Simulation summary

We ran RPBE on rescaled rev-vdW-DF2 geometries on a layer of atomically adsorbed F on the RuAl(110) face terminated by both Al and Ru (5.3 F atoms/nm²) (remark: the same calculation in rev-vdW-DF2 missed its lab check on pure metals) and found that its mean E_ads per F from HF(g) with release of ½ H2(g), negative for exothermic adsorption is -0.69 eV.